Cu₂Sm₂Ba₄O₉ (P-4n2) was studied in DFT (r2SCAN), where its MFA critical temperature neglecting the 4f magnetic moments equals 434 K, its Curie–Weiss temperature excluding 4f moments equals -344 K, its bandwidth of the spin-wave dispersion equals 371 meV and its maximum spin-wave velocity equals 200 km s⁻¹.